Q: What does HSE06 on r2SCAN geometries give for an O atom (neighbours Zn at 1.98 Å (which has 3 O), Zn at 2.01 Å (4 O), In at 2.11 Å (4 O), Zn at 2.14 Å (5 O); 2.71 Å from the defect) at an O vacancy (charge +1; the missing O was bonded to 1 In and 4 Zn; nearest metals Zn at 2.0 Å, Zn at 2.0 Å, Zn at 2.0 Å, In at 2.5 Å and Zn at 2.7 Å) in amorphous In-Zn-O with In:Zn = 1:5 (remark: not checked against measurements; a learned potential made the glass; it may ionize in a larger cell; this form is never the stable one in HSE06)?
A: The A_iso(¹⁷O) is -22.8 MHz, the ¹⁷O HFC tensor principal value of least magnitude is -15.4 MHz, the principal ¹⁷O hyperfine coupling constant of intermediate magnitude is -15.5 MHz and the principal ¹⁷O HFCC (largest in magnitude) is -37.6 MHz.

Q: What does PBE0-D3(BJ) give for the gas-phase reaction Nb(OEt)5 + SiH4 → NbH(OEt)4 + SiH3(OEt) (remark: not checked against measurements; the saddle lies below the separated products; a lower saddle may have been missed)?
A: The enthalpy of activation at 298 K (one step, relative to separated reactants) is 18.8 kJ/mol and the S(TS) − ΣS(separated reactants) at 298 K and 1 bar, one step is -168 J/(mol K).